Calculated properties

formula & system & functional & largest Cl-Nb-N angle [degrees] \\
\hline
gaseous NbCl4(NEtMe) & name: tetrachloro(ethylmethylamido)niobium & ωB97X-D3(BJ) & 113 \\